Calculated properties

Formula	Space group	Case	Method	Remark	Result	measured
orthorhombic strontium hafnium oxide(001) slab	Pnma	against: GaN	band alignment (HSE06, as a correction to r2SCAN)	from the mean of two faces 1.7 eV apart; about 1.7 eV more on a face of like energy	HSE06 limiting barrier height from GaN at the most stable surface -0.50 eV	-
tetragonal Zr3Os2Hg2(001) slab	P4/mmm	-	the study of adsorption in HSE06 (starting from r2SCAN's structures)	-	energy of hydrogen adsorption with the Heyd–Scuseria–Ernzerhof (HSE06) functional 0.56 eV	-
tetragonal Fe4Pt5(301) slab	I4/mmm	-	the study of adsorption in BEEF-vdW (on RPBE's structures)	-	BEEF-vdW ensemble uncertainty in the O adsorption energy 0.19 eV; BEEF-vdW uncertainty in the adsorption energy of CO 0.17 eV; σ_BEEF-vdW(ΔE_ads(O) − ΔE_ads(CO)) 0.26 eV	-
tetragonal TiNbAl(105) slab	I4mm	-	DFT-PBEsol	-	surface energy γ 2.02 J/m²	-
monoclinic BaPbBiSbO6	P2_1	-	DFT-r2SCAN	-	rigidity modulus 49 GPa; Young's modulus E 125 GPa	-
monoclinic AgHf2Te4	P2/m	-	r2SCAN+rVV10	-	rigidity modulus 25 GPa; Young's modulus E 64 GPa	-
triclinic Sc2VO5	P1	-	r2SCAN+U	the magnetic order is undecided	site magnetic moment (max.) 1.47 μB; μ_0M_s 0.13 T	-
monoclinic Ni26Pt5AuGe29Si2B	Pm	-	DFT-r2SCAN	-	formation energy from the elements -0.27 eV atom⁻¹	-
scheelite-type yttrium orthoarsenate	-	-	DFT-r2SCAN	-	crystallographic density Dx 5.40 g/cm^3; decomposition energy ΔEd (compound minus competing phases) 7 meV/atom; energy of cohesion 5.64 eV atom⁻¹	YAsO4 (chernovite, I41/amd): density 4.87 g/cm³
orthorhombic Ti2BC	Pmma	-	DFT-r2SCAN	-	magnetization M 0.00 μ_B/atom	-
Mn2TiO5	Cmc21	-	DFT-HSE06	-	V/N 11.3 Å³/atom	-
ZrZnTl	P63/mmc	-	DFT-r2SCAN	-	formation energy from the elements -0.13 eV atom⁻¹	-
triclinic La3Bi5O12	P-1	-	r2SCAN+U	-	V/N 17.9 Å³/atom	-
cubic CaAg6O8	Pm-3	-	DFT-r2SCAN	the crystal is unstable	energy required to liberate one O2 molecule -0.19 eV per molecule	-
tetragonal ZrTaCN	P4/mmm	-	DFT-r2SCAN	-	rigidity modulus 191 GPa; Young's modulus E 472 GPa	-
tetragonal Nb2Ni8TlBi2	I4/mmm	-	DFT-r2SCAN	-	magnetization M 0.00 μ_B/atom	-
Mo4ZnSnB4	C222	-	DFT-r2SCAN	-	crystallographic density Dx 7.85 g/cm^3; decomposition energy ΔEd (compound minus competing phases) 118 meV/atom; energy of cohesion 5.50 eV atom⁻¹; density of states at the Fermi energy 0.38 per eV per atom	-
orthorhombic Sr7Ge2S6(110) slab	Fmm2	-	DFT-r2SCAN	-	ionization energy 3.61 eV	-
orthorhombic CaHgSe2	Pnnm	-	DFT-r2SCAN	-	compression modulus 33 GPa	-
monoclinic Ti9C6Sb2Cl4	C2/m	-	DFT-r2SCAN	-	compression modulus 105 GPa	-
triclinic Pt15RuAsS15	P1	-	DFT-r2SCAN	-	V/N 17.3 Å³/atom	-
trigonal Ti2W(10-10) slab	P-3m1	-	DFT-r2SCAN	-	surface energy γ 2.33 J/m²	-
monoclinic germanium monoarsenide(100) slab	C2/m	-	DFT-r2SCAN	-	surface energy γ 0.04 J/m²	-
orthorhombic Li2Ga2TiGeO8(001) slab	P222_1	-	DFT-r2SCAN	may be polar	surface energy γ 1.36 J/m²	-